Simulation summary

Ra2MoF8 (space group C2/m); HSE06; theoretical E$_{gap}$ 2.27 eV
barium aluminum fluoride (BaAlF$_6$) (space group R$\bar{3}$m); HSE06; theoretical E$_{gap}$ 0.00 eV
RbAg$_2$TeCl$_8$ (space group P$\bar{1}$); r²SCAN+rVV10; theoretical E$_{gap}$ 0.15 eV
sodium zinc chromium oxide (Na$_4$ZnCr$_3$O$_8$) (space group R$\bar{3}$m); HSE06; theoretical E$_{gap}$ 0.60 eV
BiHgO$_2$Br (space group P2$_1$/m); HSE06; theoretical E$_{gap}$ 2.64 eV
Bi5FeTi3O15 (space group P21); HSE06; theoretical E$_{gap}$ 3.42 eV; vs experiment: Bi5FeTi3O15 (Aurivillius, Cmc21): optical gap 3.3 eV (direct allowed transition, polycrystalline film, approximate)
zirconium aluminum carbide (Zr$_3$Al$_4$C$_6$) (space group R$\bar{3}$m); HSE06; theoretical E$_{gap}$ 0.00 eV
potassium neptunium sulfide (K$_2$NpS$_4$) (space group I4/mmm); HSE06; theoretical E$_{gap}$ 0.96 eV